First-principles data

* O6 Rh1 Sr3 (No. 12): DFT-r2SCAN Rh 4d electron count per atom (filled states) 6.4, normalized first moment of the occupied Rh 4d projected density of states about the VBM -4.77 eV, O 2p electron count per atom (filled states) 5.0, normalized first moment of the occupied O 2p projected density of states about the VBM -1.82 eV
* Cu6 O8 Zn1 (No. 225): DFT-r2SCAN Cu 3d electron count per atom (filled states) 9.2, Cu 3d-band center vs. E_F (occupied states) -3.37 eV, Zn 3d electron count per atom (filled states) 9.9, Zn 3d-band center vs. E_F (occupied states) -5.04 eV, O 2p electron count per atom (filled states) 5.1, O 2p-band center vs. E_F (occupied states) -4.39 eV
* C14H10AgN5O3S2 (No. 13): r2SCAN+rVV10 N 2p electron count per atom (filled states) 2.9, normalized first moment of the occupied N 2p projected density of states about the VBM -6.06 eV, H 1s electron count per atom (filled states) 0.7, normalized first moment of the occupied H 1s projected density of states about the VBM -7.20 eV, S 3p electron count per atom (filled states) 3.8, normalized first moment of the occupied S 3p projected density of states about the VBM -4.24 eV
* lammerite (Cu3(AsO4)2): r2SCAN+U O 2p electron count per atom (filled states) 5.0, normalized first moment of the occupied O 2p projected density of states about the VBM -2.92 eV
* TaNiSi (P21/m): DFT-r2SCAN Ta 5d electron count per atom (filled states) 4.2, Ta 5d-band center vs. E_F (occupied states) -3.14 eV, Ni 3d electron count per atom (filled states) 8.8, Ni 3d-band center vs. E_F (occupied states) -2.82 eV, Si 3p electron count per atom (filled states) 3.1, Si 3p-band center vs. E_F (occupied states) -4.51 eV
* Mn3NiP2 (Pmc21): DFT-r2SCAN Mn 3d electron count per atom (filled states) 5.7, Mn 3d-band center vs. E_F (occupied states) -3.10 eV, Ni 3d electron count per atom (filled states) 8.9, Ni 3d-band center vs. E_F (occupied states) -2.58 eV, P 3p electron count per atom (filled states) 4.1, P 3p-band center vs. E_F (occupied states) -5.16 eV
* Ce1 Ni1 Sn2 (No. 63): DFT-r2SCAN Ce 5d electron count per atom (filled states) 2.2, Ce 5d-band center vs. E_F (occupied states) -2.34 eV, Ce 4f electron count per atom (filled states) 1.2, Ce 4f-band center vs. E_F (occupied states) -0.48 eV, Ni 3d electron count per atom (filled states) 8.9, Ni 3d-band center vs. E_F (occupied states) -1.99 eV
* Ag12 Al5 La2 (No. 166): DFT-r2SCAN La 5d electron count per atom (filled states) 2.2, La 5d-band center vs. E_F (occupied states) -2.02 eV, La 4f electron count per atom (filled states) 0.1, La 4f-band center vs. E_F (occupied states) -2.17 eV, Ag 4d electron count per atom (filled states) 9.8, Ag 4d-band center vs. E_F (occupied states) -5.14 eV
* Mg14 Nb1 Zn1 (No. 187): DFT-r2SCAN Nb 4d electron count per atom (filled states) 5.3, Nb 4d-band center vs. E_F (occupied states) -1.24 eV, Zn 3d electron count per atom (filled states) 10, Zn 3d-band center vs. E_F (occupied states) -7.35 eV
* Fe3 S2 Se4 (No. 6): DFT-r2SCAN Fe 3d electron count per atom (filled states) 6.9, normalized first moment of the occupied Fe 3d projected density of states about the VBM -1.47 eV, Se 4p electron count per atom (filled states) 4.2, normalized first moment of the occupied Se 4p projected density of states about the VBM -4.35 eV, S 3p electron count per atom (filled states) 4.4, normalized first moment of the occupied S 3p projected density of states about the VBM -4.39 eV
* Cu1 O14 S2 Sm2 Te2 (No. 2): r2SCAN+U Te 5p electron count per atom (filled states) 1.9, normalized first moment of the occupied Te 5p projected density of states about the VBM -3.92 eV, S 3p electron count per atom (filled states) 1.2, normalized first moment of the occupied S 3p projected density of states about the VBM -6.47 eV, O 2p electron count per atom (filled states) 4.9, normalized first moment of the occupied O 2p projected density of states about the VBM -2.82 eV
* Ag3 Al4 Au1 La2 (No. 115): DFT-r2SCAN La 5d electron count per atom (filled states) 2.2, La 5d-band center vs. E_F (occupied states) -1.98 eV, La 4f electron count per atom (filled states) 0.1, La 4f-band center vs. E_F (occupied states) -1.66 eV, Ag 4d electron count per atom (filled states) 9.7, Ag 4d-band center vs. E_F (occupied states) -5.53 eV
* U2Rh2Sn (P4/mbm): DFT-r2SCAN Sn 5s electron count per atom (filled states) 1.3, Sn 5s-band center vs. E_F (occupied states) -7.71 eV, Sn 5p electron count per atom (filled states) 2.4, Sn 5p-band center vs. E_F (occupied states) -2.92 eV
* YScHf2As4 (P2/m): DFT-r2SCAN Y 4d electron count per atom (filled states) 2.2, Sc 3d electron count per atom (filled states) 1.8, Sc 3d-band center vs. E_F (occupied states) -3.02 eV, Hf 5d electron count per atom (filled states) 2.9, As 4s electron count per atom (filled states) 1.5, As 4s-band center vs. E_F (occupied states) -11.77 eV
* Al3 La1 O7 Sr1 (No. 35): DFT-r2SCAN La 5d electron count per atom (filled states) 1.1, normalized first moment of the occupied La 5d projected density of states about the VBM -2.00 eV, La 4f electron count per atom (filled states) 0.2, normalized first moment of the occupied La 4f projected density of states about the VBM -1.19 eV, Al 3p electron count per atom (filled states) 0.7, normalized first moment of the occupied Al 3p projected density of states about the VBM -2.74 eV
* TiTeSe (P21/m): r2SCAN+rVV10 Ti 3d electron count per atom (filled states) 2.7, Ti 3d-band center vs. E_F (occupied states) -2.70 eV, Te 5s electron count per atom (filled states) 1.8, Te 5s-band center vs. E_F (occupied states) -11.11 eV, Te 5p electron count per atom (filled states) 4.3, Te 5p-band center vs. E_F (occupied states) -2.64 eV
* Fe1 Ga12 U4 (No. 229): DFT-r2SCAN Ga 4s electron count per atom (filled states) 1.0, Ga 4s-band center vs. E_F (occupied states) -6.23 eV, Ga 4p electron count per atom (filled states) 1.8, Ga 4p-band center vs. E_F (occupied states) -3.09 eV
* NbCoIrGa (I-4m2): DFT-r2SCAN Nb 4d electron count per atom (filled states) 4.2, Nb 4d-band center vs. E_F (occupied states) -3.65 eV, Co 3d electron count per atom (filled states) 7.9, Co 3d-band center vs. E_F (occupied states) -1.87 eV, Ir 5d electron count per atom (filled states) 7.9, Ir 5d-band center vs. E_F (occupied states) -3.83 eV
* Ga1 S4 Sc6 (No. 63): DFT-r2SCAN S 3p electron count per atom (filled states) 4.7, S 3p-band center vs. E_F (occupied states) -5.55 eV
* Co1 In1 La2 Y1 (No. 123): DFT-r2SCAN La 5d electron count per atom (filled states) 2.3, La 5d-band center vs. E_F (occupied states) -1.76 eV, La 4f electron count per atom (filled states) 0.2, La 4f-band center vs. E_F (occupied states) -1.31 eV, Y 4d electron count per atom (filled states) 1.8, Y 4d-band center vs. E_F (occupied states) -1.42 eV
* Bi1 I6 Ir1 (No. 5): r2SCAN+rVV10 Bi 6s electron count per atom (filled states) 2.0, normalized first moment of the occupied Bi 6s projected density of states about the VBM -10.55 eV, Bi 6p electron count per atom (filled states) 2.3, Ir 5d electron count per atom (filled states) 7.8, normalized first moment of the occupied Ir 5d projected density of states about the VBM -2.29 eV, I 5p electron count per atom (filled states) 5.2
* B24 La1 Sr3 (No. 65): DFT-r2SCAN La 5d electron count per atom (filled states) 1.6, La 5d-band center vs. E_F (occupied states) -4.81 eV, La 4f electron count per atom (filled states) 0.2, La 4f-band center vs. E_F (occupied states) -3.06 eV, B 2p electron count per atom (filled states) 2.5, B 2p-band center vs. E_F (occupied states) -5.17 eV
* Al1 Br4 Fr1 (No. 62): r2SCAN+rVV10 Al 3p electron count per atom (filled states) 1.6, Br 4p electron count per atom (filled states) 5.5, normalized first moment of the occupied Br 4p projected density of states about the VBM -1.15 eV
* Rh8 Sb2 Sn1 (No. 71): DFT-r2SCAN Sb 5s electron count per atom (filled states) 1.5, Sb 5s-band center vs. E_F (occupied states) -10.43 eV, Sb 5p electron count per atom (filled states) 3.2, Sb 5p-band center vs. E_F (occupied states) -4.49 eV